Calculated properties

Task: estimate the r2SCAN+rVV10 result for NH₂ adsorption on GaAs(110) bearing Ga–OH and As–H terminations, one per top atom (coverage 0.74 per nm², intact) (remark: not checked against measurements; the surface is metastable, as it has a lower form; at best metastable, as a reacted form is lower in r2SCAN+rVV10; a bond of the surface opens).
Answer: adsorption energy, defined as E(adsorbate/surface) − E(surface) − E(free adsorbate) -1.10 eV

Q: What does RPBE-D3//r2SCAN+rVV10 give for bare Ge(111)-(2×2) with adatoms and rest atoms, with adsorbed O₃ (coverage 0.60 per nm², intact) (remark: the same calculation in r2SCAN+rVV10 missed its lab check; at best metastable, as a reacted form is lower in r2SCAN+rVV10; a bond of the surface opens)?
A: The adsorption energy, defined as E(adsorbate/surface) − E(surface) − E(free adsorbate) is -2.12 eV.

Q: What does rev-vdW-DF2 give for atomic I adsorbed on Al-terminated θ-CuAl2(001) precovered with 6.8 I per nm² (1.46 nm² cell) (remark: this method missed its lab check on clean surfaces; the surface itself rearranges)?
A: The energy of adsorption (negative = exothermic) is -1.52 eV and the ΔE_ads relative to the clean surface (positive = weaker adsorption) is 1.32 eV.

Q: What does RPBE give for OH adsorbed on bare WC(0001), ending in W (coverage 1.14 per nm², intact) (remark: the same calculation in r2SCAN+rVV10 missed its lab check; at best metastable, as a reacted form is lower in r2SCAN+rVV10)?
A: The adsorption energy, defined as E(adsorbate/surface) − E(surface) − E(free adsorbate) is -4.09 eV.

Task: estimate the optB88-vdW//rev-vdW-DF2 result for RhCl3 adsorbed on Rh(111) precovered with 7.0 CH3 per nm² (1.01 nm² cell) (remark: the same calculation in rev-vdW-DF2 missed its lab check on clean surfaces).
Answer: energy of adsorption (negative = exothermic) -3.72 eV

Q: What does HSE06-D3//r2SCAN+rVV10 give for SiMe3(NMe2) adsorbed on AlN(10-10), with one F on each top Al and one H on each top N (coverage 1.08 per nm², intact) (remark: not checked against measurements)?
A: The adsorption energy, defined as E(adsorbate/surface) − E(surface) − E(free adsorbate) is -0.70 eV.

Q: What does rev-vdW-DF2 give for Ti(CH3)2Cp2 adsorbed on Si-terminated C54-TiSi2(111) precovered with 3.9 N(CH3)2 per nm² (1.82 nm² cell) (remark: this method missed its lab check on clean surfaces; the search may have missed a lower arrangement of the layer)?
A: The energy of adsorption (negative = exothermic) is -0.55 eV and the ΔE_ads relative to the clean surface (positive = weaker adsorption) is 0.12 eV.

Task: estimate the rev-vdW-DF2 result for BF₃ on the bare palladium (111) surface (coverage 0.95 per nm², intact) (remark: the same calculation in r2SCAN+rVV10 missed its lab check).
Answer: adsorption energy, defined as E(adsorbate/surface) − E(surface) − E(free adsorbate) -0.21 eV

Task: estimate the rev-vdW-DF2 result for CH₂CHCCH adsorbate on NiAl(100), Al-terminated (remark: this method missed its lab check).
Answer: energy of adsorption (negative = exothermic) -3.82 eV and formation energy (reference species: CH₄(g), H₂(g)) 3.08 eV

Task: estimate the RPBE//rev-vdW-DF2 result for CH₃N(CH₃)CHCH₂ adsorbate on Ni₂Al₃(101̄1), Al-terminated (remark: the same calculation in rev-vdW-DF2 missed its lab check).
Answer: energy of adsorption (negative = exothermic) -1.12 eV and formation energy (gas-phase references: CH₄, NH₃, H₂) 3.93 eV

Q: What does HSE06-D3//r2SCAN+rVV10 give for O3 adsorbed on GaN(10-10), with one NH2 on each top Ga and one H on each top N (coverage 1.01 per nm², intact) (remark: not checked against measurements; at best metastable, as a reacted form is lower in r2SCAN+rVV10)?
A: The adsorption energy, defined as E(adsorbate/surface) − E(surface) − E(free adsorbate) is -0.29 eV.

Q: What does rev-vdW-DF2 give for Si-terminated Mo₃Si(110) with 14.8 Si per nm² preadsorbed plus adsorbed atomic F (1.35 nm² cell) (remark: this method missed its lab check on clean surfaces; the surface itself rearranges; the layer rearranges into a higher form than its reference, and a lower one may exist; an adsorbed state may be short-lived; the layer has a lower arrangement that the search missed)?
A: The energy of adsorption (negative = exothermic) is -5.22 eV and the ΔE_ads relative to the clean surface (positive = weaker adsorption) is -0.13 eV.

Q: What does rev-vdW-DF2 give for ScCp3 adsorbed on Al/Sc-terminated Al3Sc(111) precovered with 2.5 (Cp) per nm² (2.03 nm² cell) (remark: this method missed its lab check on clean surfaces; the surface itself rearranges; an adsorbed state may be short-lived)?
A: The energy of adsorption (negative = exothermic) is -0.95 eV and the ΔE_ads relative to the clean surface (positive = weaker adsorption) is 0.53 eV.

Q: What does RPBE-D3//r2SCAN+rVV10 give for SiCl₂ on H-terminated Si(111), all top-layer Si dangling bonds capped by H (coverage 0.87 per nm², intact) (remark: not checked against measurements)?
A: The adsorption energy, defined as E(adsorbate/surface) − E(surface) − E(free adsorbate) is -0.40 eV.

Task: estimate the r2SCAN+rVV10 result for RuCp2 adsorbed on zinc-blende ZnS(110), with one H2S for each top Zn, a third of them split into SH and H (coverage 0.82 per nm², intact) (remark: not checked against measurements; the surface is metastable, as it has a lower form).
Answer: adsorption energy, defined as E(adsorbate/surface) − E(surface) − E(free adsorbate) -0.72 eV

Q: What does rev-vdW-DF2 give for Ru(CH₂CHCHCH₂)(CO)₃(ads) on CO-precovered Ru(0001) with a CO areal density of 7.5 × 10^14 cm⁻² (1.59 nm² cell) (remark: this method missed its lab check on clean surfaces)?
A: The energy of adsorption (negative = exothermic) is -3.15 eV.